First-principles data

Compound & Case & Method & Remark & Result \\
\hline
amorphous Ga-Zn-O with Ga:Zn = 2:1 & Zn atom (bonded to 5 O; 2.70 Å from the defect) at interstitial H (charge -1; as a hydroxyl; nearest metals Ga at 2.3 Å, Zn at 2.4 Å, Ga at 2.5 Å, Ga at 2.5 Å and Zn at 2.7 Å) & LAK on r²SCAN geometries & such values missed their lab check; a learned potential made the glass; metals trap two of the electrons; includes a lasting rearrangement of the glass & electric quadrupole interaction constant C_Q(⁶⁷Zn) 34.7 MHz \\
melt-quenched amorphous InGaZnO₄ (quench rate 3 K/ps) & Zn atom (bonded to 4 O at 1.91 to 2.00 Å), undefected host, quenched structure no. 6 & r2SCAN & such values missed their lab check; a learned potential made the glass & electric quadrupole interaction constant C_Q(⁶⁷Zn) -16.6 MHz; asymmetry η_Q of the quadrupole coupling tensor 0.26 \\
amorphous Ga-Zn-O with Ga:Zn = 1:2 & Zn atom (bonded to 4 O at 1.93 to 2.02 Å), undefected host, quenched structure no. 3 & r2SCAN & such values missed their lab check; a learned potential made the glass & electric quadrupole interaction constant C_Q(⁶⁷Zn) 25.0 MHz; asymmetry η_Q of the quadrupole coupling tensor 0.20 \\
amorphous Ga-Zn-O with Ga:Zn = 1:5 & Zn atom (bonded to 4 O; to 5 O without the defect; 3.01 Å from the defect) at an O vacancy (charge 0; the missing O was bonded to 4 Zn; nearest metals Zn at 1.5 Å, Zn at 1.7 Å, Zn at 2.4 Å, Zn at 2.9 Å and Zn at 3.0 Å) & r2SCAN & such values missed their lab check; a learned potential made the glass; includes a lasting rearrangement of the glass & electric quadrupole interaction constant C_Q(⁶⁷Zn) -10.4 MHz; asymmetry η_Q of the quadrupole coupling tensor 0.72 \\
amorphous In-Ga-Zn oxide (In:Ga:Zn = 1:1:2) & Zn atom (bonded to 3 O and 1 H; to 4 O without the defect; 1.87 Å from the defect) at an O vacancy holding one H (charge +1; as H on metal; the missing O was bonded to 1 Ga and 2 Zn; nearest metals Ga at 1.9 Å, Zn at 1.9 Å, Zn at 2.5 Å, Ga at 3.3 Å and Zn at 3.4 Å) & LAK on r²SCAN geometries & such values missed their lab check; a learned potential made the glass; the sign means little, as η is near 1 & electric quadrupole interaction constant C_Q(⁶⁷Zn) 27.6 MHz \\
amorphous In-Zn oxide (In:Zn = 1:3) & Zn atom (bonded to 4 O; 3.05 Å from the defect) at interstitial H (charge +1; as a hydroxyl; nearest metals Zn at 2.4 Å, Zn at 2.4 Å, Zn at 2.6 Å, Zn at 2.6 Å and In at 2.6 Å) & r2SCAN & such values missed their lab check; a learned potential made the glass; the sign means little, as η is near 1 & electric quadrupole interaction constant C_Q(⁶⁷Zn) 12.3 MHz; asymmetry η_Q of the quadrupole coupling tensor 0.95 \\
amorphous In-Zn-O with In:Zn = 1:2 & Zn atom (bonded to 5 O at 1.99 to 2.43 Å), undefected host, quenched structure no. 7 & HSE06 on r²SCAN geometries & such values missed their lab check; a learned potential made the glass & electric quadrupole interaction constant C_Q(⁶⁷Zn) 19.1 MHz \\
amorphous In-Ga-Zn oxide (In:Ga:Zn = 2:1:3) & Zn atom (bonded to 4 O; 3.77 Å from the defect) at an O vacancy with one H 3.7 Å away (charge +1; as H on metal; the missing O was bonded to 3 In and 2 Zn; the metals nearest to the vacant site are Zn at 2.2 Å, In at 2.2 Å, In at 2.3 Å, In at 2.5 Å and Zn at 2.5 Å) & r2SCAN & such values missed their lab check; a learned potential made the glass & electric quadrupole interaction constant C_Q(⁶⁷Zn) -17.6 MHz; asymmetry η_Q of the quadrupole coupling tensor 0.41 \\
a-InGaZnO (In:Ga:Zn = 5:1:6) & Zn atom (bonded to 4 O; 3.70 Å from the defect) at an O vacancy (charge +2; the missing O was bonded to 2 In and 1 Ga; nearest metals Ga at 1.8 Å, In at 2.4 Å, In at 2.6 Å, Zn at 3.2 Å and In at 3.5 Å) & LAK on r²SCAN geometries & such values missed their lab check; a learned potential made the glass & electric quadrupole interaction constant C_Q(⁶⁷Zn) 20.1 MHz \\
amorphous Ga-Zn-O with Ga:Zn = 1:1 & Zn atom (neighbours O at 1.91, 1.95 and 2.04 Å; H at 1.60 Å; nearest metal Zn at 2.69 Å; 1.6 Å from the defect) at interstitial H (charge -1; as H on metal; nearest metals Zn at 1.6 Å, Zn at 1.7 Å, Ga at 2.8 Å, Ga at 3.3 Å and Zn at 3.4 Å) & LAK on r²SCAN geometries & such values missed their lab check; a learned potential made the glass; usually not the lowest form at this charge; includes a lasting rearrangement of the glass & electric quadrupole interaction constant C_Q(⁶⁷Zn) 26.3 MHz; asymmetry η_Q of the quadrupole coupling tensor 0.08 \\
amorphous In-Zn-O with In:Zn = 1:5 & Zn atom (bonded to 4 O; 3.56 Å from the defect) at interstitial H (charge +1; as a hydroxyl; nearest metals Zn at 2.4 Å, Zn at 2.5 Å, Zn at 2.5 Å, Zn at 2.6 Å and In at 2.7 Å) & HSE06 on r²SCAN geometries & such values missed their lab check; a learned potential made the glass & electric quadrupole interaction constant C_Q(⁶⁷Zn) 14.1 MHz \\
a-InGaZnO (In:Ga:Zn = 2:1:2) & Zn atom (bonded to 4 O; 3.24 Å from the defect) at interstitial H (charge -1; as H on metal; nearest metals Zn at 1.7 Å, Ga at 2.0 Å, Zn at 2.0 Å, Ga at 3.1 Å and Zn at 3.2 Å) & HSE06 on r²SCAN geometries & such values missed their lab check; a learned potential made the glass; usually not the lowest form at this charge & electric quadrupole interaction constant C_Q(⁶⁷Zn) -18.9 MHz \\
a-InGaZnO (In:Ga:Zn = 1:3:6) & Zn atom (bonded to 3 O; to 4 O without the defect; 2.57 Å from the defect) at an O vacancy (charge 0; the missing O was bonded to 1 Ga and 3 Zn; nearest metals Zn at 1.4 Å, Ga at 1.6 Å, Zn at 2.4 Å, Zn at 2.6 Å and Zn at 3.3 Å) & HSE06 on r²SCAN geometries & such values missed their lab check; a learned potential made the glass; includes a lasting rearrangement of the glass & electric quadrupole interaction constant C_Q(⁶⁷Zn) 37.4 MHz \\
amorphous In-Zn-O with In:Zn = 2:1 & Zn atom (bonded to 4 O; 2.17 Å from the defect) at interstitial H (charge -1; as a hydroxyl; nearest metals Zn at 2.2 Å, In at 2.3 Å, In at 2.4 Å, In at 2.6 Å and Zn at 2.7 Å) & HSE06 on r²SCAN geometries & such values missed their lab check; a learned potential made the glass; it may ionize in a larger cell; metals trap two of the electrons, and in HSE06 such forms are almost never as stable as charge +1; includes a lasting rearrangement of the glass & electric quadrupole interaction constant C_Q(⁶⁷Zn) 26.6 MHz \\